Computed values

r2SCAN meta-GGA predicts that an O atom (bonded to 4 In; 3.35 Å from the defect) at an O vacancy holding two H (charge 0; as two H on metals; the missing O was bonded to 4 In; nearest metals In at 2.2 Å, In at 2.2 Å, In at 2.2 Å, In at 2.4 Å and In at 3.7 Å) in amorphous indium-gallium oxide (3:1 In:Ga) (remark: not checked against measurements; a learned potential made the glass; with the core hole its sign may differ) has an initial-state oxygen 1s core-electron binding energy minus its mean value in the film without defects of -0.12 eV and an O 1s binding energy shift in the initial-state approximation, relative to the same atom without the defect of -0.01 eV. r2SCAN meta-GGA predicts that an O atom (neighbours Ga at 1.87 Å (which has 4 O), Zn at 2.08 Å (4 O), In at 2.18 Å (6 O), In at 2.40 Å (6 O); 2.6 Å from the defect) at an O vacancy (charge +2; the missing O was bonded to 1 In and 2 Ga; nearest metals In at 2.4 Å, Ga at 2.4 Å, Zn at 2.7 Å, Zn at 2.8 Å and Zn at 3.0 Å) in amorphous In-Ga-Zn oxide (In:Ga:Zn = 1:2:1) (remark: not checked against measurements; a learned potential made the glass; without the cell's charged background, about 0.2 eV higher per unit of positive charge; with the core hole its sign may differ) has an initial-state oxygen 1s core-electron binding energy minus its mean value in the film without defects of 0.28 eV and an O 1s binding energy shift in the initial-state approximation, relative to the same atom without the defect of 0.36 eV. r2SCAN meta-GGA gives an O atom (bonded to 3 In; 2.64 Å from the defect) at an O vacancy (charge +2; the missing O was bonded to 2 In and 2 Zn; nearest metals In at 2.1 Å, Zn at 2.4 Å, In at 2.5 Å, Zn at 2.7 Å and Zn at 2.9 Å) in amorphous In-Ga-Zn oxide (In:Ga:Zn = 5:1:3) (remark: not checked against measurements; a learned potential made the glass; includes a lasting rearrangement of the glass; without the cell's charged background, about 0.2 eV higher per unit of positive charge; with the core hole its sign may differ) an initial-state oxygen 1s core-electron binding energy minus its mean value in the film without defects of -0.37 eV and an O 1s binding energy shift in the initial-state approximation, relative to the same atom without the defect of 0.21 eV. r2SCAN meta-GGA gives an O atom (bonded to 4 Zn; 3.37 Å from the defect) at an O vacancy holding one H (charge +1; as H on metal; the missing O was bonded to 1 Ga and 2 Zn; nearest metals Zn at 1.7 Å, Zn at 1.9 Å, Ga at 2.4 Å, Zn at 2.8 Å and Zn at 2.8 Å) in amorphous Ga-Zn oxide (Ga:Zn = 1:5) (remark: not checked against measurements; a learned potential made the glass; without the cell's charged background, about 0.2 eV higher per unit of positive charge; with the core hole its sign may differ) an initial-state oxygen 1s core-electron binding energy minus its mean value in the film without defects of -0.28 eV and an O 1s binding energy shift in the initial-state approximation, relative to the same atom without the defect of 0.01 eV. r2SCAN meta-GGA predicts that an O atom (bonded to 1 In and 2 Zn; to 2 In and 2 Zn without the defect; 2.39 Å from the defect) at an O vacancy holding two H (charge +2; as one H on metal and a hydroxyl; the missing O was bonded to 4 In; nearest metals In at 2.2 Å, In at 2.2 Å, In at 2.5 Å, Zn at 3.0 Å and In at 3.1 Å) in a-In–Ga–Zn–O with cation ratio In:Ga:Zn = 2:1:3 (remark: not checked against measurements; a learned potential made the glass; includes a lasting rearrangement of the glass; without the cell's charged background, about 0.2 eV higher per unit of positive charge; with the core hole its sign may differ) has an initial-state oxygen 1s core-electron binding energy minus its mean value in the film without defects of 0.07 eV and an O 1s binding energy shift in the initial-state approximation, relative to the same atom without the defect of 0.13 eV. r2SCAN meta-GGA gives an O atom (bonded to 3 Ga; 3.60 Å from the defect) at an O vacancy holding two H (charge +2; as one H on metal and a hydroxyl; the missing O was bonded to 1 In and 2 Ga; nearest metals Ga at 1.8 Å, Ga at 1.9 Å, In at 2.3 Å, Ga at 3.1 Å and Ga at 3.3 Å) in amorphous indium-gallium oxide (1:5 In:Ga) (remark: not checked against measurements; a learned potential made the glass; without the cell's charged background, about 0.2 eV higher per unit of positive charge; with the core hole its sign may differ) an initial-state oxygen 1s core-electron binding energy minus its mean value in the film without defects of 0.32 eV and an O 1s binding energy shift in the initial-state approximation, relative to the same atom without the defect of 0.44 eV. r2SCAN meta-GGA gives an O atom (bonded to 3 In; 3.69 Å from the defect) at an O vacancy holding one H (charge +1; as H on metal; the missing O was bonded to 2 In, 1 Ga and 1 Zn; nearest metals Ga at 1.9 Å, Zn at 2.1 Å, In at 2.3 Å, In at 2.7 Å and In at 3.2 Å) in a-In–Ga–Zn–O with cation ratio In:Ga:Zn = 3:2:1 (remark: not checked against measurements; a learned potential made the glass; without the cell's charged background, about 0.2 eV higher per unit of positive charge; with the core hole its sign may differ) an initial-state oxygen 1s core-electron binding energy minus its mean value in the film without defects of 0.03 eV and an O 1s binding energy shift in the initial-state approximation, relative to the same atom without the defect of 0.09 eV. r2SCAN meta-GGA predicts that an O atom (of a hydroxyl; neighbours Ga at 1.97 Å (which has 5 O), In at 2.15 Å (6 O), Zn at 2.21 Å (5 O); H at 0.997 Å; 1.0 Å from the defect) at interstitial H (charge +1; as a hydroxyl; nearest metals Zn at 2.5 Å, Ga at 2.6 Å, In at 2.6 Å, Ga at 2.8 Å and Ga at 2.8 Å) in a-In–Ga–Zn–O with cation ratio In:Ga:Zn = 1:4:1 (remark: not checked against measurements; a learned potential made the glass; includes a lasting rearrangement of the glass; without the cell's charged background, about 0.2 eV higher per unit of positive charge; with the core hole its sign may differ) has an initial-state oxygen 1s core-electron binding energy minus its mean value in the film without defects of 0.70 eV and an O 1s binding energy shift in the initial-state approximation, relative to the same atom without the defect of 1.18 eV. r2SCAN meta-GGA predicts that an O atom (bonded to 4 Zn; 3.07 Å from the defect) at an O vacancy holding two H (charge 0; as two H on metals; the missing O was bonded to 4 Zn; nearest metals Zn at 1.7 Å, Zn at 2.0 Å, Zn at 2.5 Å, Zn at 3.1 Å and Zn at 3.4 Å) in amorphous indium-zinc oxide (1:3 In:Zn) (remark: not checked against measurements; a learned potential made the glass; includes a lasting rearrangement of the glass; with the core hole its sign may differ) has an initial-state oxygen 1s core-electron binding energy minus its mean value in the film without defects of 0.64 eV and an O 1s binding energy shift in the initial-state approximation, relative to the same atom without the defect of 0.46 eV. r2SCAN meta-GGA predicts that an O atom (bonded to 3 In; 2.86 Å from the defect) at an O vacancy (charge +2; the missing O was bonded to 3 In; nearest metals In at 2.5 Å, In at 2.6 Å, In at 2.6 Å, In at 3.4 Å and In at 3.4 Å) in amorphous indium-zinc oxide (5:1 In:Zn) (remark: not checked against measurements; a learned potential made the glass; without the cell's charged background, about 0.2 eV higher per unit of positive charge; with the core hole its sign may differ) has an initial-state oxygen 1s core-electron binding energy minus its mean value in the film without defects of 0.14 eV and an O 1s binding energy shift in the initial-state approximation, relative to the same atom without the defect of 0.36 eV. r2SCAN meta-GGA gives an O atom (bonded to 1 In and 2 Ga; 3.96 Å from the defect) at interstitial H (charge +1; as a hydroxyl; nearest metals Ga at 2.3 Å, Ga at 2.5 Å, In at 2.7 Å, In at 2.8 Å and Ga at 3.3 Å) in amorphous indium-gallium oxide (1:1 In:Ga) (remark: not checked against measurements; a learned potential made the glass; includes a lasting rearrangement of the glass; without the cell's charged background, about 0.2 eV higher per unit of positive charge; with the core hole its sign may differ) an initial-state oxygen 1s core-electron binding energy minus its mean value in the film without defects of 0.04 eV and an O 1s binding energy shift in the initial-state approximation, relative to the same atom without the defect of 0.01 eV. r2SCAN meta-GGA predicts that an O atom (bonded to 2 Ga and 1 Zn; 2.96 Å from the defect) at an O vacancy with one H 2.4 Å away (charge -1; as H on metal; the missing O was bonded to 1 Ga and 2 Zn; the metals nearest to the vacant site are Ga at 1.4 Å, Zn at 1.6 Å, Zn at 1.7 Å, Ga at 3.3 Å and Ga at 3.4 Å) in amorphous gallium-zinc oxide (1:1 Ga:Zn) (remark: not checked against measurements; a learned potential made the glass; metals trap two of the electrons; without the cell's charged background, about 0.2 eV higher per unit of positive charge; with the core hole its sign may differ) has an initial-state oxygen 1s core-electron binding energy minus its mean value in the film without defects of 0.40 eV and an O 1s binding energy shift in the initial-state approximation, relative to the same atom without the defect of -0.11 eV.